DFT results

When InAuPdAg (No. 156) is calculated with r2SCAN, the density of states within about 0.2 eV of the Fermi energy is 0.285 states/eV per atom, the mean Fermi velocity ⟨vF⟩ is 9.153 10⁵ m/s, the direction-averaged ωp is 6.243 eV, the in-plane Drude plasma frequency is 6.330 eV, the c-axis Drude plasma frequency is 6.065 eV and the ρ × λ (directional average) is 13.42 10⁻¹⁶ Ω m².
We ran PBE on ordered W0.5Mo0.5 (No. 11) and found that its density of states within about 0.2 eV of the Fermi energy is 0.514 states/eV per atom and its mean Fermi velocity ⟨vF⟩ is 7.403 10⁵ m/s.
We ran r2SCAN on TaVC2 (No. 187) and found that its density of states within about 0.2 eV of the Fermi energy is 0.918 states/eV per atom, its mean Fermi velocity ⟨vF⟩ is 2.807 10⁵ m/s, its arithmetic mean of the Voigt and Reuss shear moduli is 116.1 GPa, its Young's modulus (Voigt–Reuss–Hill average) is 307.9 GPa, its single-crystal elastic constant C11 is 503.9 GPa and its single-crystal elastic constant C12 is 181.0 GPa.
We ran PBEsol on ScSe (No. 194) and found that its density of states within about 0.2 eV of the Fermi energy is 0.673 states/eV per atom, its mean Fermi velocity ⟨vF⟩ is 3.726 10⁵ m/s, its arithmetic mean of the Voigt and Reuss shear moduli is 54.50 GPa, its Young's modulus (Voigt–Reuss–Hill average) is 136.2 GPa, its single-crystal elastic constant C11 is 138.7 GPa and its single-crystal elastic constant C12 is 47.28 GPa.
When YTe (No. 187) (lattice parameters set to ZrTe values) is calculated with PBE, the density of states within about 0.2 eV of the Fermi energy is 1.219 states/eV per atom and the mean Fermi velocity ⟨vF⟩ is 2.854 10⁵ m/s.
When NbC2 (No. 191) is calculated with PBEsol, the density of states within about 0.2 eV of the Fermi energy is 0.444 states/eV per atom, the mean Fermi velocity ⟨vF⟩ is 8.397 10⁵ m/s, the direction-averaged ωp is 10.23 eV, the in-plane Drude plasma frequency is 10.10 eV, the c-axis Drude plasma frequency is 10.48 eV and the ρ × λ (directional average) is 4.245 10⁻¹⁶ Ω m².
When α-Ti is calculated with LDA, the density of states within about 0.2 eV of the Fermi energy is 1.064 states/eV per atom and the mean Fermi velocity ⟨vF⟩ is 2.735 10⁵ m/s.
When CrB-type VB (Cmcm) is calculated with PBE, the density of states within about 0.2 eV of the Fermi energy is 0.300 states/eV per atom and the mean Fermi velocity ⟨vF⟩ is 3.881 10⁵ m/s.
We ran PBE on A15 Zr3Sn (Pm-3n) and found that its density of states within about 0.2 eV of the Fermi energy is 1.433 states/eV per atom.
When TiRu (No. 221) (lattice parameters set to HfRu values) is calculated with PBEsol, the density of states within about 0.2 eV of the Fermi energy is 0.266 states/eV per atom, the mean Fermi velocity ⟨vF⟩ is 6.146 10⁵ m/s, the arithmetic mean of the Voigt and Reuss shear moduli is 71.41 GPa, the Young's modulus (Voigt–Reuss–Hill average) is 176.0 GPa, the single-crystal elastic constant C11 is 261.2 GPa and the single-crystal elastic constant C12 is 33.70 GPa.
We ran WC on rock-salt CdSe (remark: doubtful) and found that its density of states within about 0.2 eV of the Fermi energy is 0.204 states/eV per atom.
When B2 MgY (uniaxial strain ∥ [110]: +0.8%) is calculated with PBE, the density of states within about 0.2 eV of the Fermi energy is 1.237 states/eV per atom and the mean Fermi velocity ⟨vF⟩ is 2.912 10⁵ m/s.
When YRu2Si2 (No. 139) is calculated with PBEsol, the density of states within about 0.2 eV of the Fermi energy is 0.508 states/eV per atom, the direction-averaged ωp is 4.707 eV, the in-plane Drude plasma frequency is 4.203 eV, the c-axis Drude plasma frequency is 5.579 eV, the ρ × λ (directional average) is 12.77 10⁻¹⁶ Ω m² and the ab-plane ρ × λ is 15.62 10⁻¹⁶ Ω m².
Experiment gives unstrained TiSi2 (Fddd) a plasma energy of 4.2 eV (optical). When C54 TiSi2 (ε = +1.5% along [010], all other strain components zero) is calculated with r2SCAN, the density of states within about 0.2 eV of the Fermi energy is 0.346 states/eV per atom, the direction-averaged ωp is 5.322 eV, the ρ × λ (directional average) is 11.94 10⁻¹⁶ Ω m², the strain-induced change in total energy is 3.042 meV atom⁻¹ and the uniaxial normal stress (compression negative) is 4.601 GPa.
We ran r2SCAN on SrGa2 (No. 191) and found that its density of states within about 0.2 eV of the Fermi energy is 0.394 states/eV per atom, its mean Fermi velocity ⟨vF⟩ is 5.744 10⁵ m/s, its direction-averaged ωp is 3.889 eV, its in-plane Drude plasma frequency is 4.360 eV, its c-axis Drude plasma frequency is 2.714 eV and its ρ × λ (directional average) is 21.18 10⁻¹⁶ Ω m².
We ran PBE on CsCl-type IrAl (remark: doubtful) and found that its density of states within about 0.2 eV of the Fermi energy is 0.233 states/eV per atom and its mean Fermi velocity ⟨vF⟩ is 3.954 10⁵ m/s.
We ran r2SCAN on hexagonal NbB2 (ε = +2% along [11-20], all other strain components zero) and found that its density of states within about 0.2 eV of the Fermi energy is 0.337 states/eV per atom, its mean Fermi velocity ⟨vF⟩ is 8.230 10⁵ m/s, its direction-averaged ωp is 8.374 eV, its ρ × λ (directional average) is 6.307 10⁻¹⁶ Ω m², its strain-induced change in total energy is 6.796 meV atom⁻¹ and its uniaxial normal stress (compression negative) is 11.47 GPa.
When δ-Al3Ni2 (No. 164) (uniaxial strain ∥ [0001]: +1%) is calculated with PW91, the density of states within about 0.2 eV of the Fermi energy is 0.270 states/eV per atom and the uniaxial normal stress (compression negative) is 2.611 GPa.
We ran PBE+D3(BJ) on SrZn2Sb2 (No. 164) and found that its density of states within about 0.2 eV of the Fermi energy is 0.035 states/eV per atom.
When W (P6/mmm) is calculated with LDA, the density of states within about 0.2 eV of the Fermi energy is 1.279 states/eV per atom and the mean Fermi velocity ⟨vF⟩ is 3.865 10⁵ m/s.
We ran PBE on TiNbCo6 (P-6m2) and found that its density of states within about 0.2 eV of the Fermi energy is 1.105 states/eV per atom.
When PtNiAl3 (P3m1) is calculated with PBEsol, the density of states within about 0.2 eV of the Fermi energy is 0.207 states/eV per atom, the arithmetic mean of the Voigt and Reuss shear moduli is 81.54 GPa, the Young's modulus (Voigt–Reuss–Hill average) is 207.3 GPa, the single-crystal elastic constant C11 is 245.3 GPa, the single-crystal elastic constant C12 is 103.1 GPa and the single-crystal elastic constant C13 is 88.22 GPa.
When NiAl2 (P-3m1) is calculated with rSCAN, the density of states within about 0.2 eV of the Fermi energy is 0.391 states/eV per atom.
We ran rVV10 on AuCu2In (No. 156) (lattice parameters set to AuAg2In values) and found that its density of states within about 0.2 eV of the Fermi energy is 0.336 states/eV per atom.